When a (100)-oriented surface of Cu₃SrGe₂ (C2/m) (14.2-Å-thick slab) is calculated with r²SCAN+D3(BJ)+SOC (remark: doubtful: it includes the strain energy of another functional's geometry), the surface formation energy is 1.31 J/m².